CH3Br adsorbed on the Si-terminated (112) surface of tetragonal MoSi2 by rev-vdW-DF2 (remark: this method missed its lab check on binding energies) -> harmonic free energy of adsorption at 10 Pa and 200 °C 0.62 eV, harmonic free energy of adsorption at 10 Pa and 300 °C 0.83 eV, harmonic free energy of adsorption at 10 Pa and 400 °C 1.03 eV
bare Ru(0001) surface, reaction Hf(NMe2)4 → C8H23HfN4* + H* (by C-H scission; Hf(NMe2)4 = tetrakis(dimethylamido)hafnium) at a full inhibitor layer of methanesulfonic acid (bound by MeSO3H → CH3SO3* + ½ H2; 5.7 per nm²), 10 Pa gas pressure, 1.57 nm² cell by transition-state theory on r²SCAN+rVV10 (remark: not checked against measurements; an inhibitor lifts off the surface, over an unknown barrier; includes a rearrangement of the surface; the inhibitors move aside, over an unknown barrier; with estimated vibrations) -> Arrhenius activation energy of the reaction from the adsorbed state at 250 °C 0.71 eV, base-10 logarithm of the Arrhenius A factor for reaction from the adsorbed precursor state in s⁻¹ at 250 °C 8.6, log10 of the surface reaction rate constant relative to the adsorbed state, k in s⁻¹, T = 250 °C 1.8, decadic logarithm of the reaction probability per incident molecule at 250 °C -11.6
aqueous [Zn(C2H7NO)(OH)(H2O)]⁺, distorted tetrahedral, singlet, ligand bound by 1 alcohol OH and 1 amine N, protonated at coordinated alcohol O; ligand, in any protonation state: ethanolamine by B3LYP-D4/C-PCM with no outer waters -> O–H bond length of the H with the most positive partial charge 0.972 Å, ZPE correction 362.0 kJ/mol, number of atoms coordinated to Zn 4
Cl⁻ formation via the gas-phase ion-pair process NbCl + e → Cl⁻ + Nb⁺ + e by r²SCAN-D4//ωB97X-D3(BJ) (remark: not checked against measurements; an atom's spin-orbit lowering may be too small) -> thermodynamic energy threshold E_thr at 0 K 8.01 eV
gas-phase dissociation GeMe2(SiH3)⁻ → GeMe2⁻ + SiH3 by ωB97M-V//ωB97X-D3(BJ) (remark: not checked against measurements) -> dissociation energy (T = 0 K) 3.05 eV
an isolated pair of neutral Si and Co atoms, lowest electronic state found, spin-unrestricted by scalar-relativistic r²SCAN -> expectation value of S² at a separation of 0.2 Å 0.77, expectation value of S² at a separation of 0.25 Å 0.76, expectation value of S² at a separation of 0.3 Å 0.76, expectation value of S² at a separation of 0.35 Å 0.76, expectation value of S² at a separation of 0.4 Å 0.75, expectation value of S² at a separation of 0.45 Å 3.75
polar orthorhombic (Pca21) Hf0.5Zr0.5O2 with Pb on 6.25% of the cation sites and compensating vacancies on 3.12% of the O sites, stress-free, one quasi-random Hf15Zr15Pb2O62 cell by DFT-HSE06 (remark: not checked against measurements) -> a 5.291 Å, unit-cell parameter b 5.041 Å, c-axis length 5.110 Å
Ge–Si bond cleavage in GeH(SiH3)F-SiH3 (a cluster model of SiGe) by F⁻ in aqueous solution, 3 added explicit waters, c(etchant) = 1 mol/L, along the associative path by PBE0-D3(BJ)/SMD//B3LYP-D4 (remark: this method missed its lab check) -> free energy of the pre-reaction complex with respect to the isolated reactants at 25 °C 26.9 kJ/mol, G(TS1) − G(separated reactants) for Ge–F formation at 25 °C 35.5 kJ/mol, relative free energy ΔG of the adduct IM1 at 25 °C (separated reactants taken as zero) 16.7 kJ/mol, Gibbs free energy of the second intermediate (bond cleaved, new group on the central atom) relative to the separated reactants at 25 °C 144.1 kJ/mol, Gibbs free energy change at 25 °C from the isolated reactants to the third transition state (transfer of hydrogen) 145.8 kJ/mol, ΔG of the product complex vs. separated reactants (25 °C) 18.8 kJ/mol
the gas-phase dissociative electron attachment e⁻ + Si(O)H2 → Si(O)H⁻ + H by ωB97M-V//ωB97X-D3(BJ) (remark: not checked against measurements) -> thermodynamic energy threshold E_thr at 0 K 1.47 eV
NiAl (space group Pm-3m, #221), interstitial N diffusion, N2 pressure of 1 bar, dilute limit assumed, compound phases excluded by r²SCAN+rVV10 + harmonic transition-state theory on rescaled r²SCAN geometries and vibrations (remark: not checked against measurements) -> common logarithm of the permeability coefficient in atoms per metre per second at 100 °C -7.5, common logarithm of the permeability coefficient in atoms per metre per second at 400 °C 3.9, common logarithm of the permeability coefficient in atoms per metre per second at 800 °C 9.2
reaction IrCp(CO)2* → Ir(cyclo[CCHCHCHCH])(CO)2* + H* on Ir(111) by RPBE//rev-vdW-DF2 (remark: this method puts whole depositions too far uphill) -> ΔE_rxn (species adsorbed separately) -0.31 eV
isolated P⁰–Ni⁰ atom pair, lowest state found, E_int/V_nn, with V_nn the nuclear repulsion energy by scalar-relativistic r²SCAN (remark: not checked against measurements) -> screening function Φ(R = 0.2 Å) 0.265, screening function Φ(R = 0.25 Å) 0.209, screening function Φ(R = 0.3 Å) 0.163, screening function Φ(R = 0.35 Å) 0.129, screening function Φ(R = 0.4 Å) 0.102, screening function Φ(R = 0.45 Å) 0.0822
isolated Br⁰–Hg⁰ atom pair, lowest-lying state found, unrestricted orbitals by scalar-relativistic r²SCAN -> twice the total spin projection (2S_z) at 0.8 Å 1, twice the total spin projection (2S_z) at 0.9 Å 1, twice the total spin projection (2S_z) at 1 Å 1, twice the total spin projection (2S_z) at 1.1 Å 1, twice the total spin projection (2S_z) at 1.2 Å 1, twice the total spin projection (2S_z) at 1.3 Å 1
gas-phase ion-pair formation e⁻ + CF3CF=CHF → CF3CFCH⁺ (rearranged) + F⁻ + e⁻, parent molecule: (Z)-1,2,3,3,3-pentafluoropropene by B2GP-PLYP-D3(BJ)//ωB97X-D3(BJ) (remark: not checked against measurements) -> thermodynamic energy threshold E_thr at 0 K 9.58 eV
gaseous TaO(NH2)2, name: diamidooxotantalum by binary-encounter-Bethe (BEB) theory on Hartree-Fock orbitals with an ωB97M-V threshold (remark: not checked against measurements; Hartree-Fock's electronic state may differ from DFT's) -> total ionisation cross section σ_ion for 50 eV electrons 10.0 Å², total ionisation cross section σ_ion for 70 eV electrons 10.8 Å², total ionisation cross section σ_ion for 100 eV electrons 10.7 Å², total ionisation cross section σ_ion for 200 eV electrons 8.76 Å², total ionisation cross section σ_ion for 500 eV electrons 5.28 Å², total ionisation cross section σ_ion for 1000 eV electrons 3.24 Å²
β-Si3N4, Hg on the Si site, spin magnetic moments of 2 and 1 μB in charge states 0 and -1, respectively by DFT-HSE06 (remark: such energies were too low in their lab check) -> vertical emission energy for radiative electron capture at charge state 0 4.22 eV, vertical optical transition energy for electron ionization at q = -1 5.39 eV, vertical luminescence energy for valence-band hole capture, initial defect charge -1 0.37 eV, vertical photoionisation energy for hole release from charge state 0 1.55 eV